Computed values

Ni₂IrSi₆ (P-3m1, trigonal)
functional: GGA-PBEsol
ΔEf: -0.49 eV atom⁻¹

GaAl3N4 (P3m1)
functional: SevenNet-0 (machine-learned potential)
ΔEf: -1.22 eV atom⁻¹

InBSb₂ (R3m, rhombohedral)
functional: GGA-PBE
ΔEf: 0.43 eV atom⁻¹

Ti₃NbSi₈ (Pmm2, orthorhombic)
functional: SCAN
remark: doubtful: it includes the strain energy of another functional's geometry
ΔEf: -0.49 eV atom⁻¹